pristine (-111) facet of monoclinic-phase ZrO2, ordered monolayer of the phosphonic acid C10H6F17O3P (R-PO(OH)2 → RPO3H* + H*, R = 1H,1H,2H,2H-perfluorodecyl, H* on a surface anion), molecular coverage 2.25 nm⁻², 1 per periodic cell by rev-vdW-DF2 (remark: this kind of calculation missed its lab check; such tilts were far too large; protons moved, so the layer isn't quite the equation's product) => tail-group tilt (from surface normal) 57 °
Mo(CO)(NO)/Mo(110) by RPBE//rev-vdW-DF2 (remark: the same calculation in rev-vdW-DF2 missed its lab check) => E_f [Mo(s)/CH4(g)/H2O(g)/NH3(g)/H2(g) references] 2.88 eV
a-InGaZnO4, O atom (bonded to 3 Ga; 3.03 Å from the defect) at interstitial H (charge -1; as H on metal; nearest metals Ga at 1.6 Å, Zn at 1.7 Å, In at 2.9 Å, Zn at 3.0 Å and Zn at 3.5 Å) by HSE06 on r2SCAN geometries (remark: such values missed their lab check; a learned potential made the glass; usually not the lowest form at this charge; includes a lasting rearrangement of the glass) => ¹⁷O C_Q 5.04 MHz
CH3CH(CH3)OH adsorbed on the Ru(0001) surface at an ethylbenzene precoverage of 1.3 nm⁻², 1.59 nm² cell, PhEt: ethylbenzene by RPBE//rev-vdW-DF2 (remark: the same calculation in rev-vdW-DF2 missed its lab check on clean surfaces; the clean surface's cell may differ in width) => adsorption energy penalty vs. the clean surface (positive = weaker binding) 0.20 eV
isolated Ni atom on unsupported graphene with a tetravacancy centred on one C site, its three neighbours also missing, at its adsorption site by r2SCAN+rVV10 (remark: the spin state depends on the k-mesh) => Hirshfeld atomic spin moment, Ni 0.00 μ_B, net magnetic moment (spin) 0 μ_B
a-In2O3, In atom (bonded to 6 O; 3.60 Å from the defect) at an O vacancy (charge +2; the missing O was bonded to 3 In; nearest metals In at 2.2 Å, In at 2.4 Å, In at 2.6 Å, In at 3.2 Å and In at 3.6 Å) by r²SCAN (remark: not checked against measurements; a learned potential made the glass; without the cell's charged background, about 0.2 eV higher per unit of positive charge; with the core hole its sign may differ) => In 1s binding energy shift in the initial-state approximation, relative to the In mean in the pristine film 0.00 eV, initial-state contribution to the In 1s binding energy shift, referenced to the same atom with no defect present 0.12 eV
freestanding HfO2 membrane with (001) faces and 4 cation layers, derived from the monoclinic P21/c polymorph, clean slab by HSE06 on r2SCAN+rVV10 geometries (remark: not checked against measurements) => surface energy γ (mean of both faces) 1.59 J/m^2, relative energy with the bulk monoclinic (P21/c) phase set to zero 652.7 meV per cation, absolute difference in E_vac between the top and bottom surfaces 0.00 eV
N(CH3)3 adsorbed on Al/Sc-terminated Al3Sc(111) by rev-vdW-DF2 (remark: this method missed its lab check on binding energies) => ΔG of adsorption at 200 °C and a pressure of 10 Pa, harmonic adsorbate model 0.24 eV, ΔG of adsorption at 300 °C and a pressure of 10 Pa, harmonic adsorbate model 0.49 eV, ΔG of adsorption at 400 °C and a pressure of 10 Pa, harmonic adsorbate model 0.73 eV
(101)-oriented α-cristobalite SiO2 with a single-silanol surface concentration of 4.9 × 10¹⁴ cm⁻², Cl atom (in Cl2HHfS; bonded to Hf; one of 2 alike) of the adsorbed product of the step O-HfCl3* + H2S → O-HfCl2(SH)* + HCl (earlier: HfCl4 binds at O-H and loses Cl as HCl), θ = 0.61 nm⁻² by r2SCAN on r2SCAN+rVV10 geometries (remark: the product may have lower forms) => net Bader charge of the chlorine atom in the ground state -0.59 e, Q_Bader of Cl (final state, incl. core-hole charge) 0.12 e, ΔN_Bader of the adsorbate (core-hole state minus ground state, overestimates charge transfer) 0.15, highest minus lowest initial-state Cl 2p3/2 core-level shift (CLS) among like atoms 0.28 eV
Si(OEt)4 adsorbed on hydroxylated α-Al2O3(0001), with 15.3 bridging OH per nm², adsorbed as the whole molecule, 0.73 per square nanometre by r2SCAN+rVV10 (remark: not checked against measurements) => energy of adsorption, negative when adsorption is favorable -1.13 eV
the gas-phase protolysis Mo(CH2CHCH2)Cp(CO)2 + HCOOH → Mo(CH2CHCH2)(HCOO)(CO)2 + CpH by ωB97X-D3(BJ) => length of the new molybdenum–oxygen bond in the first reaction product 2.15 Å, Mayer's bond order for the new molybdenum-oxygen bond in the first-listed product 0.85, net atomic charge of Mo in the first product by Hirshfeld partitioning 0.52 e, H-C distance (new bond, second product) 1.11 Å, BO_Mayer(H–C) of the new bond in product 2 0.92
clean (0001) facet of Co, H2 adsorbed on a full inhibitor layer of bis(dimethylamino)dimethylsilane (bound by SiMe2(NMe2)2 → SiC6H17N2* + ½ H2; 0.7 per nm²), supercell area of 1.47 nm² by rev-vdW-DF2//r2SCAN+rVV10 (remark: r2SCAN+rVV10 missed its lab check on layers' densities and losses; includes a rearrangement of the surface) => adsorption energy of the intact molecule, negative when bound -0.12 eV
Hf (space group P63/mmc, hexagonal), O_i diffusion, along the slowest axis, only weakly anisotropic by PBEsol + harmonic transition-state theory on rescaled r2SCAN geometries and vibrations (remark: the same calculation in r2SCAN missed its lab check on diffusivities) => common logarithm of the diffusion constant in m² s⁻¹ at 100 °C -35.8, common logarithm of the diffusion constant in m² s⁻¹ at 400 °C -22.6, common logarithm of the diffusion constant in m² s⁻¹ at 800 °C -16.5, diffusion Ea (local Arrhenius slope, 400 °C) 2.19 eV, base-10 logarithm of the Arrhenius prefactor for diffusion in m²/s at 400 °C -6.2
freestanding Hf0.5Zr0.5O2 membrane with (-111) faces and 8 cation layers, derived from the monoclinic P21/c polymorph, lateral cell dimensions optimized, areas counted as cut, Hf and Zr on alternating atomic planes, nothing adsorbed by r2SCAN+rVV10 (remark: this method missed its lab check) => cation layer 7–8 spacing change vs. bulk (layer 1 on the higher-E_vac side) 0.9 %
Si(001)-(2×1):H surface, apart from the reacting sites, reaction SiH3* + H* → SiH2* + H2(g) (elimination from an adsorbed fragment; the group's H leaves with the other site's H, and its Si atom bonds to that site) at neighbouring atoms of two dimers in one row (Si-SiH3 and Si-H), surface supercell of 2.36 nm² by rev-vdW-DF2//r2SCAN+rVV10 (remark: not checked against measurements) => energy change of reaction, final state = separated products 1.13 eV, pre-desorption reaction energy (to adsorbed products) 1.07 eV, desorption energy E_des (gaseous product) 0.06 eV
Nb (space group Im-3m, cubic), free-standing 1.32 nm diameter [100] nanowire, periodic cell of 25 atoms, current parallel to the wire at 300 K, weighted by atomic-sphere projections by r²SCAN (remark: magnetic here, unlike the bulk, perhaps spuriously; functionals differ widely on its moments; the k-mesh may miscount a channel) => fraction of the ballistic conductance carried by undercoordinated atoms 73.0 %
non-crystalline In–Ga–Zn oxide with [In]:[Ga]:[Zn] = 1:3:2, Ga atom (bonded to 4 O; 3.21 Å from the defect) at interstitial H (charge -1; as H on metal; nearest metals Zn at 1.8 Å, In at 1.9 Å, Ga at 2.7 Å, In at 3.2 Å and Ga at 3.2 Å) by r²SCAN (remark: such values missed their lab check; a learned potential made the glass; usually not the lowest form at this charge) => ⁷¹Ga NMR quadrupolar coupling parameter C_Q -16.2 MHz, quadrupole asymmetry parameter η 0.25
polar Pca2₁ phase of HfO2 with 3.12 cat.% Mn and compensating vacancies on 1.56% of O sites, fully relaxed, single Hf31MnO63 SQS by r²SCAN => mean static relative permittivity at constant strain 21.4, static dielectric constant for E ∥ a (long axis), clamped cell 19.1, clamped static relative permittivity along b 22.9, ε33^S (static, polar axis c) 22.3
uncovered (111) face of rhodium, O atom (bonded to H and O, and to Rh of the surface) of intact adsorbed H2O2, θ = 1.01 nm⁻² by PBEsol ΔSCF on r2SCAN+rVV10 geometries (remark: at best metastable, as a reacted form is lower) => Fermi-referenced O 1s XPS binding energy calibrated to a single measured peak 533.04 eV
amorphous In-Ga-Zn oxide (In:Ga:Zn = 3:1:2), Ga atom (bonded to 4 O; 3.64 Å from the defect) at interstitial H (charge -1; as H on metal; nearest metals Zn at 1.8 Å, In at 1.9 Å, In at 2.8 Å, Zn at 3.1 Å and Ga at 3.3 Å) by LAK on r2SCAN geometries (remark: such values missed their lab check; a learned potential made the glass; usually not the lowest form at this charge) => ⁷¹Ga NMR quadrupolar coupling parameter C_Q 25.4 MHz
TiN(100) slab with N/Ti termination and a CO adsorbate layer, A = 1.07 nm² by r2SCAN+rVV10//rev-vdW-DF2 (remark: not checked against measurements) => average binding energy per adsorbate at 0.9 per nm², with negative meaning bound -0.94 eV, average binding energy per adsorbate at 3.7 per nm², with negative meaning bound -0.94 eV, average binding energy per adsorbate at 5.6 per nm², with negative meaning bound -0.93 eV, average binding energy per adsorbate at 7.5 per nm², with negative meaning bound -0.92 eV, average binding energy per adsorbate at 9.3 per nm², with negative meaning bound -0.91 eV, average binding energy per adsorbate at 11.2 per nm², with negative meaning bound -0.88 eV
clean W(110) single-crystal surface, ordered monolayer of the carboxylic acid C3H6O2 (R-COOH → RCOO* + ½ H2, R = ethyl), molecular coverage 4.04 nm⁻², 2 per periodic cell by rev-vdW-DF2 (remark: this kind of calculation missed its lab check) => monolayer thickness d between the uppermost atoms of the uncoated substrate and of the molecules, neglecting H 4.6 Å
atomic H adsorbed on hydroxylated anatase TiO2(001), with 4.7 terminal OH per nm², θ = 0.78 nm⁻² by r2SCAN+rVV10 (remark: a self-trapped state could be lower; the gap nearly closes, so it's sensitive to the cell and method; the real surface's reconstruction is left out) => adsorbate charge state from Bader charge analysis (net charge, electron gain negative) 0.64 e, ΔE_vac on adsorption -0.55 eV, unsigned net spin moment of the adsorbate by Hirshfeld population analysis 0.00 μ_B
Al3Ru2 (space group I4/mmm, tetragonal), randomly placed Al atoms on Ru sites, c = 6.0/100 per lattice site, or 15% relative to Ru sites only by GGA-PBEsol => density ρ 6.29 g/cm³, volume change relative to the perfect crystal with the same number of lattice sites (uncertainty at least 0.5 percentage points) 2.2 %
diamond-cubic Ge (space group Fd-3m, cubic), Br on a lattice site (Br_Ge) by HSE (remark: an unsure finite-size correction; a charge may not be stable; this method missed its lab check on levels) => zero-phonon line (ZPL) for hole capture at q = 0 0.45 eV, E_rel (h⁺ capture at q = 0) 0.25 eV, mean phonon energy Eph for capture of a hole by the 0 charge state 16 meV, classical barrier height Eb for nonradiative h⁺ capture at q = 0 0.04 eV
As2Se3 (space group C2/m), O on Se's site, on the 4i site with 3 As neighbours at a mean 2.64 Å by r2SCAN+rVV10 with HSE06 band edges (remark: a lower state may be missing; this method missed its lab check) => E(2−/0) - E_VBM 0.67 eV, E_CBM - E(2−/0) 0.39 eV
CSi (space group F-43m, cubic), V on Si's site at the coherent twin boundary on (111), rotational twin, defect charge q = +1 by HSE06 on r2SCAN geometries (remark: not checked against measurements) => dopant segregation energy at the site closest to the fault plane, taken from the side of the polar fault with the lower dopant energy, negative values meaning segregation is favored 0.106 eV, dopant segregation energy at the most favorable site near the fault, taken from the side of the polar fault with the lower dopant energy, negative values meaning segregation is favored 0.019 eV
Ir(111), with a quarter layer of O in fcc hollows (2×2), F atom (in F2S; bonded to S; one of 2 alike) of reacted SF4 (split into F2OS (with O from the slab, on Ir) and 2 × F (on Ir)), coverage 0.98 per nm² by RPBE ΔSCF on r2SCAN+rVV10 geometries (remark: its lab check passed, but had no case like this; other products may be lower) => Fermi-referenced F 1s XPS binding energy calibrated to a single measured peak 685.80 eV
Al3Lu (space group Pm-3m, cubic), 0.2 at% Lu above stoichiometry by r2SCAN + dilute-defect thermodynamics (remark: this method missed its lab check on diffusion in compounds) => effective activation energy for Al vacancy-mediated diffusion at 300 °C (formation + migration) 1.68 eV, apparent diffusion activation energy at 300 °C, Lu antisite–vacancy complex mechanism, formation plus migration 1.70 eV, apparent activation energy for interstitial-mediated diffusion at 300 °C, Al interstitial, formation plus migration 2.71 eV
the gas-phase dissociation AsHF → AsH + F by CCSD(T)//ωB97X-D3(BJ) (remark: not checked against measurements) => BDE(0 K) 4.18 eV
non-crystalline In–Ga–Zn oxide with [In]:[Ga]:[Zn] = 1:1:2, O atom (bonded to 1 In and 3 Zn; 3.97 Å from the defect) at interstitial H (charge -1; as H on metal; nearest metals In at 1.8 Å, In at 1.9 Å, Zn at 2.2 Å, Zn at 2.9 Å and Zn at 3.2 Å) by r²SCAN (remark: not checked against measurements; a learned potential made the glass; usually not the lowest form at this charge; includes a lasting rearrangement of the glass; without the cell's charged background, about 0.2 eV higher per unit of positive charge; with the core hole its sign may differ) => O 1s binding energy shift in the initial-state approximation, relative to the O mean in the pristine film -0.11 eV, initial-state contribution to the O 1s binding energy shift, referenced to the same atom with no defect present 0.04 eV
an extra Cu atom in amorphous HfO2, mean over cells' lowest sites by HSE06 on r2SCAN geometries (remark: not checked against measurements; a learned potential made the glass; charge or spin leaves the guest in some cells) => E(−/+) - E_VBM 4.27 eV